Simulation summary

* Ba2SrAl2SnO9 (P-3m1): vdW-DF density of states within about 0.4 eV of the Fermi energy 0.723 states/eV per atom
* Ge2SiC (Pm), In substituting for Si (next to 3 C), 1 in 6: DFT-PBEsol (remark: doubtful: the average over energy may be far from the value at the Fermi level itself, and can even change the other way) density of states within about 0.4 eV of the Fermi energy 0.094 states/eV per atom
* Ti<sub>2</sub>Pd<sub>2</sub>InGa (#187), Zr substituting for Ti (ZrTi), 1 in 12: rev-vdW-DF2 density of states within about 0.4 eV of the Fermi energy 0.709 states/eV per atom
* TaGe (P213), Sn substituting for Ge, 1 in 16: r²SCAN+SOC density of states within about 0.4 eV of the Fermi energy 0.338 states/eV per atom
* LaNiSiN (#129), neutral vacant Ni site (VNi), 32-atom cell: r²SCAN+rVV10 density of states within about 0.4 eV of the Fermi energy 0.405 states/eV per atom
* Pd<sub>7</sub>Cu<sub>3</sub> (#12): DFT (r2SCAN) density of states within about 0.4 eV of the Fermi energy 0.962 states/eV per atom
* CaLa<sub>2</sub>SnN (#10), Ti substituting for Sn (TiSn), 1 in 6: r²SCAN+rVV10 density of states within about 0.4 eV of the Fermi energy 0.441 states/eV per atom, degree of spin polarisation around E<sub>F</sub> -16.37 %, net μ<sub>spin</sub> per cell 5.546 μB, largest atomic spin magnetic moment 2.673 μB
* Zr<sub>3</sub>AlC<sub>2</sub> MAX phase: BLYP density of states within about 0.4 eV of the Fermi energy 0.319 states/eV per atom
* SrZn<sub>3</sub> (#59), Mg substituting for Zn (MgZn) (site 1 of 2), 16.7% Mg: DFT-PBEsol density of states within about 0.4 eV of the Fermi energy 0.531 states/eV per atom
* Hf<sub>2</sub>Ni<sub>12</sub>Si<sub>7</sub> (#147): r²SCAN+SOC density of states within about 0.4 eV of the Fermi energy 0.473 states/eV per atom
* Hf<sub>5</sub>ZrN<sub>5</sub> (#12), neutral vacant Hf site (VHf) (site 3 of 3), 33-atom cell: HSEsol density of states within about 0.4 eV of the Fermi energy 0.290 states/eV per atom
* La<sub>2</sub>MnGaO<sub>6</sub> (#148): PBEsol+U density of states within about 0.4 eV of the Fermi energy 0.164 states/eV per atom, degree of spin polarisation around E<sub>F</sub> 100 %, largest atomic spin magnetic moment 3.951 μB